Calculated properties

| Compound | Space group | System | Method | Remark | Result |
|---|---|---|---|---|---|
| wolframite TaInO<sub>4</sub> | P2/c | Ge on the In site, 1-in-4 replacement | DFT (r2SCAN) | - | substitution energy E<sub>sub</sub> 2.55 eV |
| Rb<sub>3</sub>As<sub>2</sub> (110) surface | C2/c | 18.9 Å thin film | r2SCAN+SOC | - | WF 1.85 eV |
| Sc<sub>8</sub>C<sub>5</sub> | C2/m | Zr on the Sc site (site 2 of 3), 1-in-16 replacement | DFT (r2SCAN) | - | substitution energy E<sub>sub</sub> -0.16 eV |
| Pd<sub>6</sub>Ge<sub>2</sub>Sb | P-62m | - | hybrid DFT (HSE06) | - | computed bandgap 0.00 eV |
| RbIO<sub>3</sub> (100) surface | Pmn2<sub>1</sub> | 12.6 Å thin film | DFT (LDA) | - | EA 2.91 eV |
| PdFe<sub>2</sub>Nb<sub>8</sub>Sb<sub>4</sub> | C2 | Hf on the Nb site, 1-in-16 replacement | DFT (r2SCAN) | - | near-Fermi-level density of states (DOS, window half-width ≈ 0.4 eV) 0.697 states/eV per atom |
| In<sub>3</sub>Cu<sub>8</sub>Hf | P3m1 | neutral Cu vacancy (site 1 of 4), 36-atom host supercell, chemical potentials taken from the elemental phases | DFT (r2SCAN) | - | formation energy 1.13 eV |
| MgSnCoF6 | P312 | (11-20) surface, 8.0 Å film | hybrid DFT (HSE06) | - | largest atomic spin magnetic moment 2.722 Bohr magnetons |
| ordered HfS<sub>1.25</sub>Te<sub>0.75</sub> | Pm | neutral Hf vacancy (site 4 of 4), 24-atom host supercell | r2SCAN+D3(BJ) | - | avg. 1NN radial relaxation around the defect (+ outward, − inward) 0.082 Å; maximum atomic displacement in the host lattice 1.806 Å |
| ilmenite-type MgSiO<sub>3</sub> | - | Pd on the Si site, 1-in-14 replacement | DFT-PBEsol | - | substitution energy E<sub>sub</sub> 7.39 eV |
| Al<sub>2</sub>Ga<sub>4</sub>As<sub>5</sub>Sb | P1 | S on the As site (site 2 of 5), 1-in-10 replacement | hybrid DFT (HSE06) | - | computed largest gap near E<sub>F</sub> 0.934 eV; computed energy gap between occupied and unoccupied states 0.000 eV |
| CuMoTiZr | F-43m | Hf on the Ti site, 1-in-8 replacement | DFT-PBEsol | - | near-Fermi-level density of states (DOS, window half-width ≈ 0.4 eV) 0.763 states/eV per atom |
| Mg2Au4AgAl | R-3m | - | DFT (r2SCAN) | - | near-Fermi-level density of states (DOS, window half-width ≈ 0.4 eV) 0.248 states/eV per atom |
| VSiSb | P4/nmm | - | hybrid DFT (HSE06) | - | computed bandgap 0.00 eV |
| Co4Pt6Ni2CuAu3 | P1 | - | DFT (r2SCAN) | - | near-Fermi-level density of states (DOS, window half-width ≈ 0.4 eV) 0.696 states/eV per atom; spin polarisation of the electronic states near the Fermi level -52.49 %; largest atomic spin magnetic moment 2.140 Bohr magnetons |
| Cu<sub>2</sub>PdHf<sub>2</sub> | P4/mbm | - | SevenNet-l3i5 (machine-learned potential) | doubtful: it relaxed to a cell whose proportions differ from the given one's by over 8% | bulk modulus 160 GPa |
| CdRb<sub>2</sub>F<sub>2</sub>Cl<sub>2</sub> | I4/mmm | - | DFT-PBEsol | - | bulk modulus 27 GPa |
| AlWNb<sub>2</sub>C<sub>2</sub> | P6<sub>3</sub>mc | neutral C vacancy (next to 3 Nb and 3 W), 48-atom host supercell, chemical potentials taken from the elemental phases | r2SCAN+SOC | - | formation energy 0.45 eV |
| Li6P2Te7Se | Pm | - | BLYP | doubtful: the cell and its end members may not have kept one structure | formation energy referenced to the Pmn21 phases of Li<sub>3</sub>PSe<sub>4</sub> and Li<sub>3</sub>PTe<sub>4</sub> 2.156 meV/atom |
| Zn<sub>4</sub>NiZr<sub>5</sub> | P4/mmm | - | SevenNet-0 (machine-learned potential) | - | enthalpy of formation -0.28 eV/atom |
| Fe<sub>4</sub>V<sub>3</sub>TiTa<sub>4</sub> | P2/m | - | DFT-PBEsol | - | V/N 13.6 Å^3/atom |
| IrSnSe | P21/c | (100) surface, 11.8 Å film | PET-MAD-S 1.6 (machine-learned potential) | - | E<sub>surf</sub> 1.04 J/m2 |
| Pb<sub>3</sub>ZnLa<sub>5</sub> | P6<sub>3</sub>/mcm | - | hybrid DFT (HSE06) | - | computed bandgap 0.00 eV |
| RhRu<sub>5</sub> (010) surface | Cm | 5.4 Å thin film | DFT (r2SCAN) | - | average distance from each atom to its closest neighbor 2.511 Å; slab thickness between the outermost nuclei 3.942 Å; minimum distance between any two atoms 2.470 Å |
| KAs (001) surface | P2<sub>1</sub>2<sub>1</sub>2<sub>1</sub> | 17.3 Å thin film | hybrid DFT (HSE06) | - | computed direct band gap 1.321 eV |
| FePt2Au | R-3m | (11-20) surface, 6.9 Å film | r2SCAN+rVV10 | - | WF 4.89 eV |
| Sc5SbTe4 | I4/m | S substituting for Te, 1 in 12 | r2SCAN+SOC | doubtful: it includes the strain energy of another functional's geometry | substitution energy E<sub>sub</sub> -1.73 eV |
| MoNbSe<sub>4</sub> | C2/m | nanosheet, number of layers: 2 | rVV10 | - | WF 5.63 eV |
| Cu<sub>5</sub>Pd<sub>4</sub>Rh | P4/mmm | neutral Cu vacancy (site 2 of 3), 40-atom host supercell | DFT-PBEsol | - | near-Fermi-level density of states (DOS, window half-width ≈ 0.4 eV) 1.131 states/eV per atom; spin polarisation of the electronic states near the Fermi level -9.85 %; net spin magnetisation per cell 5.187 Bohr magnetons; largest atomic spin magnetic moment 0.760 Bohr magnetons |
| KZnP | - | (11-20) film, about 8 Å thick, with Na for the outermost K | hybrid DFT (HSE06) | - | computed direct band gap 2.268 eV |
| YScInN3 | Pmmn | (010) surface, 11.8 Å film | hybrid DFT (HSE06) | - | computed bandgap 2.19 eV |
| RhKSe<sub>2</sub> (11-20) surface | R3m | 9.6 Å thin film | WC | doubtful: it includes the strain energy of another functional's geometry | E<sub>surf</sub> 0.78 J/m2 |